Simulation summary

## amorphous indium gallium oxide with an atomic In:Ga ratio of 1:2, In atom (bonded to 5 O and 1 H; to 6 O without the defect; 1.94 Å from the defect) at an O vacancy holding one H (charge +1; as H on metal; the missing O was bonded to 1 In and 2 Ga; nearest metals Ga at 1.7 Å, In at 2.0 Å, Ga at 2.6 Å, Ga at 3.3 Å and In at 3.4 Å)
r²SCAN results
remark: not checked against measurements; a learned potential made the glass; without the cell's charged background, about 0.2 eV higher per unit of positive charge; with the core hole its sign may differ
initial-state indium 1s core-electron binding energy minus its mean value in the film without defects: 0.70 eV
defect-induced initial-state shift in the In 1s binding energy of the same atom: 0.52 eV